K2S (space group Fm-3m); DFT-LDA (remark: without LO-TO splitting); highest-frequency Γ mode without LO–TO splitting: 182 1/cm
CsCl-type ruthenium monosilicide (space group Pm-3m, cubic), at 12 GPa; r²SCAN (remark: without LO-TO splitting); highest-frequency Γ mode without LO–TO splitting: 272 1/cm
Pt7 Si8 Zr1 (space group Pm, monoclinic); MACE-MPA-0 (machine-learned potential) (remark: without LO-TO splitting); highest-frequency Γ mode without LO–TO splitting: 375 1/cm
Cl1 In2 P1 (space group Pmn21, orthorhombic); GGA-PBE (remark: without LO-TO splitting); highest-frequency Γ mode without LO–TO splitting: 272 1/cm
manganese(II) iodide (MnI2), sheet; GGA-PBEsol (remark: not the ground state; without LO-TO splitting); highest-frequency Γ mode without LO–TO splitting: 194 1/cm
stannite copper cadmium tin selenide (space group I-42m, tetragonal); PBE+D3(BJ) (remark: without LO-TO splitting); highest-frequency Γ mode without LO–TO splitting: 220 1/cm
Ruddlesden-Popper barium orthostannate, -2.4% biaxial strain in the (001) plane; CHGNet 0.3.0+D3(BJ) (machine-learned potential) (remark: without LO-TO splitting); highest-frequency Γ mode without LO–TO splitting: 634 1/cm
Al1 As4 Ga3 (space group Cm, monoclinic), +1% biaxial strain in the (001) plane, other dimensions held; GFN1-xTB (tight binding) (remark: without LO-TO splitting); highest-frequency Γ mode without LO–TO splitting: 310 1/cm